First-principles data

[r²SCAN molecular dynamics] α-quartz SiO2(0001) with 9.7 geminal silanols per nm², after adding 5.6 HCl per nm², one impact of a neutral 25 eV Ar atom, incident along the normal, on a line that passes 1.41 Å from Cl 2.6 Å above the top and 1.92 Å from H 2.7 Å above the top, slab at 0 K (remark: not checked against measurements; one trajectory, not a mean): exit angle of the HCl (loose before the impact) ejected from the front (from the normal) = 51 degrees, Ar reflection angle (from the surface normal) = 21 degrees, deflection angle of the reflected Ar from its incoming direction = 159 degrees